Computed values

Ni4ZnO5 [C2/m], (100)-oriented surface, 12.8 Å film by DFT-HSE06 (remark: not the ground state; doubtful) => ionization energy 6.17 eV
HfZrMoZn [P4mm] by DFT-HSE06 (remark: doubtful: it includes the strain energy of another functional's geometry) => energy of formation -0.16 eV/atom
SrAl [R-3m], (11-20)-oriented surface, 8.9 Å film by DFT-HSE06 => work function 3.19 eV
Pb5CdS6 [C2/m], (010)-oriented surface, 12.3 Å film by BEEF-vdW => electron affinity 3.46 eV
cesium graphite [P6/mmm], (10-10)-oriented surface, 17.2 Å film by DFT-PBEsol => density of states within about 0.2 eV of the Fermi level 0.465 states/eV per atom
ScMnPt2 [I4/mmm], (100)-oriented surface, 4.1 Å film by DFT-PBEsol => work function 4.13 eV
Pb3S2Se [Immm] by DFT-PBEsol (remark: without LO-TO splitting) => top optical phonon 203 cm-1
Ti2Ru [Fmmm] by DFT-r2SCAN => density of states within about 0.4 eV of the Fermi level 0.972 states/eV per atom
Ca2MnSbO6 [P21/m], Zn at the Mn position, 1 in 4 by DFT-HSE06 (remark: not the ground state; doubtful: the cell isn't fully relaxed) => calculated widest gap near the Fermi level 0.520 eV, calculated gap between filled and empty levels 0.000 eV, net spin moment of the cell 11 μB, largest spin moment on one atom 3.644 μB
VAl5 [P6322], (10-10)-oriented surface, 12.6 Å film by DFT-r2SCAN (remark: doubtful) => density of states within about 0.2 eV of the Fermi level 0.390 states/eV per atom, spin polarisation near the Fermi level -1.69 %, largest spin moment on one atom 2.508 μB
SrGe2As2 [R-3m], sheet, 1 layer by rev-vdW-DF2 => electron affinity 3.93 eV
WSi7C8 [Pm], B at the C position (site 2 of 8), 1 in 16 by rVV10 => density of states within about 0.4 eV of the Fermi level 0.176 states/eV per atom
Sr2SbBr, thin film exposing the (001) face, about 10 Å thick ({100} on the underlying cubic axes), with As for the outermost Sb by HISS => calculated smallest direct gap 1.889 eV
Fr2NaTlF6 [Fm-3m], O at the F position, 16.7% O by DFT-r2SCAN => net spin moment of the cell 1 μB, largest spin moment on one atom 0.929 μB
Ba2CdB2O6, (100) film, about 8 Å thick, with Ca for the outermost Ba by DFT-r2SCAN => ionization energy 5.53 eV
Cs2MnF2Cl4 [I4/mmm], (100)-oriented surface, 6.9 Å film by DFT-PBEsol => ionization energy 6.62 eV
Cd2HgSeTe2 [P3m1] by DFT-r2SCAN => energy of formation -0.47 eV/atom
Ti3MoGa2 [P4/mmm], In at the Ga position, 1 in 8 by rMS-RPBEl (remark: doubtful: it includes the strain energy of another functional's geometry) => substitution energy 0.76 eV
In6AlGa3P10 [C2] by DFT-r2SCAN => hole mass (harmonic mean over directions) 0.221 m_e, energy of mixing from In3Ga2P5 and In3Al2P5 in the I-4m2 structure 0.723 meV/atom
FrSeO2F [P21/m], (010)-oriented surface, 16.5 Å film by DFT-HSE06 => surface energy 0.16 J/m2
Ta6WC7 [C2/m], (001)-oriented surface, 13.9 Å film by SevenNet-0 (machine-learned potential) => surface energy 2.15 J/m2
CdHg2S3 [I-4m2], (100)-oriented surface, 8.3 Å film by DFT-HSE06 => electron affinity 4.46 eV
AgTlGeF6 [F-43m], vanadium at the Ge position, 1 in 4 by DFT-PBEsol => substitution energy -1.68 eV
Hf4ZrSe10 [C2/m], 2D sheet, 1 layer by DFT (LDA) => ionization energy 5.73 eV
Hf4PtSe6Te4 [P3m1], neutral Pt-on-Se antisite (site 4 of 6), 45-atom cell by r²SCAN+SOC => density of states within about 0.4 eV of the Fermi level 0.162 states/eV per atom
beta′-Mg9Si5, Sn at the Mg position (4-fold site), 1 in 18 by r²SCAN+rVV10 => density of states within about 0.4 eV of the Fermi level 0.184 states/eV per atom
Ti2SnN [R3m], (11-20)-oriented surface, 6.1 Å film by DFT-HSE06 => work function 3.72 eV
InGa5AlAs7 [R3m], neutral As-site vacancy (site 7 of 7), 42-atom cell, from the pure elements by DFT-HSE06 (remark: doubtful: it includes the strain energy of another functional's geometry) => defect formation energy 4.01 eV
zinc aluminum selenide [P-42m], neutral native Al interstitial, 56-atom cell by DFT-r2SCAN => largest shift of a host atom 0.312 Å
Co2In3 [P-3m1], (0001)-oriented surface, 10.5 Å film by PET-OMat-S (machine-learned potential) => surface energy 0.94 J/m2
YRu2Ge2 [I4/mmm], As at the Ge position, 1 in 10 by DFT-HSE06 => density of states within about 0.4 eV of the Fermi level 0.346 states/eV per atom
MgYRh [Pnma] by DFT-PBEsol (remark: without LO-TO splitting) => top optical phonon 287 cm-1